BaScF (space group I4/mmm) by r²SCAN -> theoretical density 3.66 g/cm³, formation energy with respect to competing phases 77 meV per atom, cohesive energy of the solid 4.33 eV per atom, DOS(EF) 0.46 per eV per atom
Y4B3 (space group P21/c) by r²SCAN -> theoretical density 4.44 g/cm³, formation energy with respect to competing phases 28 meV per atom, cohesive energy of the solid 5.38 eV per atom, DOS(EF) 0.64 per eV per atom
Ta2Co3Ni (space group R-3m) by r²SCAN -> theoretical density 12.89 g/cm³, formation energy with respect to competing phases 64 meV per atom, cohesive energy of the solid 5.93 eV per atom, DOS(EF) 0.90 per eV per atom
Ta2VBi (space group P-3m1) by r²SCAN+rVV10 -> theoretical density 12.50 g/cm³, formation energy with respect to competing phases 90 meV per atom, cohesive energy of the solid 6.00 eV per atom, DOS(EF) 0.83 per eV per atom
Y7Ge (space group C2/m) by r²SCAN -> theoretical density 4.63 g/cm³, formation energy with respect to competing phases 48 meV per atom, cohesive energy of the solid 4.35 eV per atom, DOS(EF) 0.71 per eV per atom
In2WN4 (space group Cmcm) by r²SCAN -> theoretical density 8.10 g/cm³, formation energy with respect to competing phases 103 meV per atom, cohesive energy of the solid 4.72 eV per atom
Nb2S5 (space group P21/m) by r²SCAN+rVV10 -> theoretical density 4.17 g/cm³, formation energy with respect to competing phases 99 meV per atom, cohesive energy of the solid 5.11 eV per atom, DOS(EF) 0.33 per eV per atom
TiW2O6 (space group Pnnm) by r²SCAN+U -> theoretical density 8.39 g/cm³, formation energy with respect to competing phases 16 meV per atom
La2BiS5 (space group I4/mmm) by r²SCAN+rVV10 -> theoretical density 5.56 g/cm³, formation energy with respect to competing phases 244 meV per atom, cohesive energy of the solid 4.81 eV per atom, DOS(EF) 0.08 per eV per atom
Nb12Mn3Ru (space group Pm-3m) by r²SCAN -> theoretical density 8.60 g/cm³, formation energy with respect to competing phases 71 meV per atom, cohesive energy of the solid 5.84 eV per atom, DOS(EF) 0.81 per eV per atom
ZnSnSiO5 (space group Pnnm) by r²SCAN+rVV10 -> theoretical density 4.73 g/cm³, formation energy with respect to competing phases 128 meV per atom, cohesive energy of the solid 5.21 eV per atom
Sc2MoN4 (space group R3m) by r²SCAN -> theoretical density 5.41 g/cm³, cohesive energy of the solid 5.95 eV per atom
Ba3La2Sb4 (space group P21/c) by r²SCAN -> theoretical density 5.71 g/cm³, formation energy with respect to competing phases 43 meV per atom, cohesive energy of the solid 4.07 eV per atom
BaTe (space group Immm) by r²SCAN+rVV10 -> theoretical density 5.61 g/cm³, formation energy with respect to competing phases 129 meV per atom, cohesive energy of the solid 4.33 eV per atom; vs observed: BaTe (Fm-3m): cohesive energy 707 kJ/mol (heats of formation); BaTe (phase not stated): density 5.13 g/cm³ (cubic)
C-type GaP3O9 (space group Cc) by r²SCAN -> theoretical density 3.31 g/cm³, formation energy with respect to competing phases -79 meV per atom, cohesive energy of the solid 5.25 eV per atom
FePd6Sn (space group Fm-3m) by r²SCAN -> theoretical density 11.07 g/cm³, formation energy with respect to competing phases 24 meV per atom, cohesive energy of the solid 4.37 eV per atom, DOS(EF) 0.53 per eV per atom
Au3AlO4 (space group P-1) by r²SCAN -> theoretical density 10.95 g/cm³, formation energy with respect to competing phases 69 meV per atom, cohesive energy of the solid 4.19 eV per atom
Li2SiF6 (space group P321) by r²SCAN -> theoretical density 2.99 g/cm³, formation energy with respect to competing phases -78 meV per atom, cohesive energy of the solid 4.84 eV per atom; vs observed: density 2.8 g/cm³ (hexagonal)
Ti2WO7 (space group P21/c), no spin by r²SCAN+rVV10 -> theoretical density 5.99 g/cm³, cohesive energy of the solid 6.74 eV per atom
Mn2Co2Si (space group R-3m) by r²SCAN -> theoretical density 7.35 g/cm³, formation energy with respect to competing phases 115 meV per atom, cohesive energy of the solid 4.41 eV per atom, DOS(EF) 0.40 per eV per atom
Hf25Te52 (space group R-3) by rev-vdW-DF2 -> theoretical density 7.78 g/cm³, formation energy with respect to competing phases 33 meV per atom, DOS(EF) 0.34 per eV per atom
Ca2YP (space group P3m1) by r²SCAN -> theoretical density 2.45 g/cm³, formation energy with respect to competing phases 63 meV per atom, cohesive energy of the solid 3.79 eV per atom, DOS(EF) 0.42 per eV per atom
TiTcO4 (space group P21/c) by r²SCAN+U -> theoretical density 5.39 g/cm³, formation energy with respect to competing phases 5 meV per atom
InAlNbTe5 (space group P-1) by r²SCAN+rVV10 -> theoretical density 5.68 g/cm³, formation energy with respect to competing phases 166 meV per atom, cohesive energy of the solid 3.54 eV per atom